{"compound": "ordered In0.875Ga0.125P", "space_group": "F-43m", "system": "point defect P_{i}", "method": "r2SCAN+rVV10 with HSE06 band edges", "unpaired electron count at charge +1": 0.00, "unpaired electron count at charge 0": 1, "unpaired electron count at charge -1": 0.00}
{"compound": "hcp elemental ruthenium", "system": "dilute W impurity", "method": "r²SCAN", "remark": "it replaces Ru", "dissolution energy from the elemental solute [eV]": -0.19, "enthalpy of solution at saturation [eV]": 0.13, "ΔV [Å³ per solute atom]": 2.4, "vacancy–solute binding energy at the most strongly binding neighbor site [eV]": 0.04}
{"compound": "diamond-cubic Ge", "space_group": "Fd-3m", "system": "B on Ge's site next to Ga on Ge's site", "method": "r²SCAN", "lowest calculated energy vs. the NN pair (charge -2, separation 4.01 Å) [eV]": -0.08, "lowest calculated energy vs. the NN pair (charge -2, separation 4.71 Å) [eV]": -0.09, "lowest calculated energy vs. the NN pair (charge -2, separation 5.68 Å) [eV]": -0.14}
{"compound": "CuAu2F8", "space_group": "P2_1/c", "system": "gold–copper anti-site defect pair, charge: 0", "method": "r²SCAN", "formation energy of a pair of neighbouring anti-site defects [eV]": 1.40}